We ran DFT (PBEsol) on the point defect Va_C^0 (next to 3 V and 3 Zr) in ZrV3C4 in R-3m, No. 166 (32-atom cell, from the pure elements) and found that its formation energy is 0.32 eV. When the point defect Vac_O^0 in Ti8C5O3 in R-3m, No. 166 (32-atom cell, from the pure elements) is calculated with DFT (r2SCAN), the formation energy is 5.07 eV. When the point defect I_S (5-fold site) in SrCuInS3 in Cmcm, No. 63 (1 in 18) is calculated with DFT (r2SCAN), the substitution energy is 1.09 eV. When HoPd2Si2 in I4/mmm, No. 139 is calculated with HSE12, the magnetic moment is 0.81 μB per atom. We ran hybrid DFT (HSE06) on the (11-20) surface of Ti4InSiC2 in P-6m2 (6.1 Å film) and found that its calculated band gap is 0.00 eV. When the point defect Vac_Co^0 in CoAgCu4 in P4mm, No. 99 (54-atom cell) is calculated with DFT (r2SCAN), the density of states within about 0.4 eV of the Fermi level is 0.416 states/eV per atom, the spin polarisation near the Fermi level is -28.60 %, the net spin moment of the cell is 13.85 μB and the largest spin moment on one atom is 1.913 μB. When ZrSnS2Se2 in C2/m, No. 12 is calculated with HSE06+D3, the lattice constant a is 13.92 Å, the lattice constant b is 3.714 Å, the lattice constant c is 6.553 Å, the density is 4.731 g/cm³, the mean distance to the nearest neighbour is 2.603 Å and the β of the conventional cell is 116.5 °. We ran r2SCAN+SOC on LaIrPdGa2 (100) in P4/nmm, No. 129 (6.4 Å film) (remark: doubtful) and found that its density of states within about 0.2 eV of the Fermi level is 0.532 states/eV per atom. When the point defect S_i^0 in Sc6S5 in C2/m, No. 12 (33-atom cell, S-rich) is calculated with DFT (LDA) (remark: doubtful: it includes the strain energy of another functional's geometry), the formation energy is -4.40 eV. We ran HSE12s on Fe4PdNi7 in P-1 and found that its density of states within about 0.4 eV of the Fermi level is 0.236 states/eV per atom, its spin polarisation near the Fermi level is -14.68 % and its largest spin moment on one atom is 3.361 μB. When WPtNi (100) in I4mm, No. 107 (4.1 Å film) is calculated with DFT (r2SCAN), the mean distance to the nearest neighbour is 2.498 Å, the distance between the film's outermost nuclei is 3.097 Å and the shortest distance between two atoms is 2.287 Å. When the point defect As_Se (site 1 of 2) in BPSe4 in P222, No. 16 (1 in 32) is calculated with HSE06+D3, the lattice constant a is 5.670 Å, the lattice constant b is 5.707 Å, the lattice constant c is 9.441 Å, the mean distance from the doped site to its 2 nearest neighbours is 2.233 Å and the change in volume per atom is -0.997 %. We ran DFT (PBEsol) on NiSi (110) in P4/mmm, No. 123 (9.2 Å film) and found that its work function is 4.82 eV. Measurements on NiSi (Pnma) find a work function of 4.82 eV. When a thin film exposing the (110) face of MoPtPd (about 11 Å thick (on the ordered crystal's own axes)) is calculated with HSEsol, the calculated band gap is 0.00 eV. When a sheet of CaBiBS4 in C2/m (2 layers) is calculated with rVV10, the electron effective mass is 0.40 electron masses. When Al2SiS (110) in I-42d, No. 122 (11.7 Å film) is calculated with hybrid DFT (HSE06), the ionization energy is 5.53 eV. When La5Ga2Sn in I4/mcm, No. 140 is calculated with DFT (r2SCAN), the lattice constant a is 8.562 Å and the lattice constant c is 13.59 Å. We ran r2SCAN+D3(BJ)-ATM on Mg2TiAu3 in P4/mmm, No. 123 and found that its density of states within about 0.2 eV of the Fermi level is 0.464 states/eV per atom, its spin polarisation near the Fermi level is 15.35 % and its largest spin moment on one atom is 0.938 μB. We ran r2SCAN+D3(BJ) on Ta4Se5S3 in Cm and found that its density is 7.814 g/cm³, its mean distance to the nearest neighbour is 2.513 Å, its lattice constant a is 11.89 Å, its lattice constant b is 6.871 Å, its lattice constant c is 7.515 Å and its β of the conventional cell is 122.7 °. When the point defect Bi_Sn in Ag2SnTiS4 in Pmn2_1, No. 31 (1 in 4) is calculated with WC (remark: doubtful: it includes the strain energy of another functional's geometry), the substitution energy is 0.85 eV. When Ta3NbW2Ru2 in Pmm2 is calculated with optB88-vdW, the density of states within about 0.4 eV of the Fermi level is 0.562 states/eV per atom. We ran N12 on the point defect O_i^0 in Fe7Pt3Ni2 in P2/m, No. 10 (24-atom cell) and found that its density of states within about 0.4 eV of the Fermi level is 0.966 states/eV per atom, its spin polarisation near the Fermi level is -26.03 %, its net spin moment of the cell is 41.33 μB and its largest spin moment on one atom is 2.596 μB. When Cu3AsS4 in P-43m, No. 215 is calculated with optPBE-vdW, the density of states within about 0.4 eV of the Fermi level is 0.487 states/eV per atom. We ran hybrid DFT (HSE06) on the (10-10) surface of La3Au2Ag3 in P-62m (6.4 Å film) and found that its work function is 3.05 eV.